compound  space group  case  theory  remark  result
a-In–Ga–Zn–O with cation ratio In:Ga:Zn = 10:1:1  -  O atom (bonded to 4 In; 3.74 Å from the defect) at interstitial H (charge -1; as H on metal; nearest metals In at 1.7 Å, Zn at 2.2 Å, Ga at 3.0 Å, In at 3.1 Å and In at 3.5 Å)  r2SCAN  such values missed their lab check; a learned potential made the glass; usually not the lowest form at this charge; includes a lasting rearrangement of the glass  electric quadrupole coupling constant C_Q of the O-17 nucleus 2.20 MHz; η$_{Q}$ 0.19
Ru(acac)2(CO)$_{2}$* → Ru(acac)(CO)$_{2}$* + acac* on Ru(0001)/CH$_{3}$ (5.0 CH$_{3}$ per nm²)  -  1.59 nm² cell, acac: acetylacetonate  rev-vdW-DF2  this method missed its lab check on clean surfaces' barriers; any barrier to entering the layer is left out  E$_{TS}$ − E(gas-phase reactant) -0.11 eV
clean (0001) surface of AlN with aluminum adatoms in a 2×2 pattern  -  reaction PH3(g) → PH2* + H* (dissociative adsorption; PH2 goes to the Al rest atom and H to the Al adatom) at an adatom and the nearest rest atom (bare Al and bare Al), computational cell spanning 1.00 nm^2  rev-vdW-DF2//r2SCAN+rVV10  not checked against measurements; one fragment hasn't reached its own site; other bonds change too  E(product) − E(separated reactants) -2.01 eV
ion-pair production in the gas phase (e + VCl$_{3}$(NCO) → VCl$_{2}$(NCO)⁺ + Cl⁻ + e)  -  -  CCSD(T)//ωB97X-D3(BJ)  not checked against measurements; some of this molecule's thresholds have a large triples correction  thermochemical threshold E$_{th}$(0 K) 8.48 eV
a Si dangling bond (backed by two C and one O) near the interface of SiO2 on 3C-SiC(001)  -  0.8 Å into the 3C-SiC from interface 1, total charge 0, reaction: Si• + H2O → Si-OH + H  HISS + transition-state theory with a kT/h prefactor  one path at one site in one model; the bonds that change differ from those named; a higher saddle may be missing; the products have a lower arrangement; not checked against measurements  log10 of the ZPE-corrected reverse rate constant in s⁻¹ at 125 °C 1.2; log10 of the ZPE-corrected reverse rate constant in s⁻¹ at 400 °C 6.2
hexagonal La2O3  P-3m1  C on La's site, net spin 2 μB at charge -3 and 1 μB at charge -4  r2SCAN  the same atoms are lower as another defect; such barriers missed their lab check, and real ones can be far lower  classical electron-capture energy barrier from the crossing of the configuration-coordinate curves, initial charge -3 0.02 eV; ΔE$_{b}$ for e⁻ capture (Marcus), initial charge state -3 0.02 eV
(111) surface of BaF$_{2}$  -  reaction Ba* + 2 F* + C2H6(g) → Ba vacancy + BaF(C2H5)(g) + HF(g) at a top Ba atom (originally bonded to 7 F), in-plane supercell area: 1.48 nm2  ωB97M-V//r2SCAN+rVV10  r2SCAN+rVV10 missed its lab check on which materials etch  total reaction energy per atom removed 9.11 eV
α-cristobalite SiO2(101) with 4.9 single silanols per nm²  -  C atom (in C8H19HfN2O2; bonded to 2 H, N and C; one of 2 alike) of the adsorbed product of the step O-Hf(NEtMe)3* + AcOH → O-Hf(NEtMe)2(OAc)* + HNEtMe (earlier: Hf(NEtMe)4 binds at O-H and loses NEtMe as HNEtMe), coverage 0.61 per nm²  PBEsol ΔSCF on r2SCAN+rVV10 geometries  its lab check passed, but had no case like this; the product may have lower forms  E$_{B}$(C 1s) (adsorbate-free surface E$_{vac}$ = 0, calibrated to one experimental line) 290.56 eV
C on O's site with added H near the interface of amorphous Al2O3 on β-Ga2O3(-201)  -  0.8 Å from interface 1 on the β-Ga$_{2}$O$_{3}$ side  r2SCAN  one site in one model; a metastable level in HSE06; the same calculation in HSE06 missed its lab check  ε(0/-1) above the β-Ga$_{2}$O$_{3}$ valence band maximum 1.52 eV
aminated monoclinic HfO2(001), with 3.8 bridging NH2 and 3.8 bridging OH per nm²  -  band of the Mo-Cl stretch of Cl bonded to Mo (mixed with the skeletal bend at Hf bonded to N and six O; one mode per cell) at the reacting site after the step N-H* + MoO2Cl2 → N-MoO2Cl* + HCl, 1.1 nm² cell  PBEsol  the product may have lower forms  d$_{avg}$ of the bonds involved in the stretching mode 2.348 Å
4H-silicon carbide  P6$_{3}$mc  defect pair of Si on the C site and an O-on-C substitution, 4H polytype, charge +1, spin 1/2, on the hexagonal site of C and the quasi-cubic site of C, about Cs symmetry, nucleus: Si with 3 C at 1.87 Å, with the most spin  PBEsol on HSE06 geometries  this charge is never the stable one; the isotropic part lacks core polarization  ²⁹Si isotropic hf coupling (A$_{xx}$ + A$_{yy}$ + A$_{zz}$)/3 -297 MHz; anisotropic part b of the silicon-29 hyperfine interaction (where A∥ = a + 2b) -55.1 MHz
Al-N bond breaking by HF(aq) in AlN modeled as an AlCl2(H2O)-NH2 cluster  -  microsolvated by 3 extra waters, 1 mol/L etchant, metal binds the entering ligand first  LC-ωPBE-D3(BJ)/SMD//B3LYP-D4  this method missed its lab check; includes the metal's uptake of water; the metal may hold too few waters  free energy of the pre-reaction complex with respect to the isolated reactants at 25 °C -17.6 kJ/mol; relative Gibbs energy of TS1 (Al-F formation, 25 °C, separated reactants taken as zero) 37.4 kJ/mol; ΔG of the intermediate vs. separated reactants (bond intact, new ligand other than H2O on the metal, 25 °C) -38.8 kJ/mol; G(TS2) − G(separated reactants) for Al–N bond breaking with H transfer at 25 °C 18.7 kJ/mol; ΔG$_{PC}$ relative to isolated reactants (T = 25 °C) -41.2 kJ/mol